Computed values

* Sc2Zr3Hg4B8 [P-3m1]: r2SCAN weighted surface energy γ̄ (Wulff shape) 0.81 J/m^2, Wulff area ratio A_{hkl}/A_total for the dominant form 72 %, flatness of the equilibrium crystal shape 5.28, particle elongation (Gibbs–Wulff construction) 1
* Y7SnN7 [P4/mmm]: r2SCAN bulk modulus B 133 GPa
* cubic Mg₂₃Ca₆ [Fm3̄m]: r2SCAN formation energy per atom -0.07 eV per atom
* tetragonal Sn₅Ru₈Nb₃Sr₂ [I4/mmm]: r2SCAN+rVV10 volume 19.1 Å^3/atom
* tetragonal Sn₄Hg₅PbLi₁₀Te₂₀ [I4̄], Cu in an interstitial position (Cuᵢ): r2SCAN+rVV10 (remark: with one Li atom pushed out of its site, may include the filling of a band) binding energy for single-Cu insertion -0.20 eV
* SmDyAl2O6 [Pmn21], (010) surface, another cut: r2SCAN surface energy per unit area 1.73 J/m^2
* triclinic Hf₁₆PtZn₁₅O₄₈ (211) surface [P1]: r2SCAN surface energy per unit area 1.44 J/m^2
* tetragonal Sn₂HfO₆ [P4₂/mnm]: r2SCAN calculated density 7.69 g cm⁻³, energy above the convex hull of competing phases 34 meV per atom, cohesive energy of the solid 5.80 eV per atom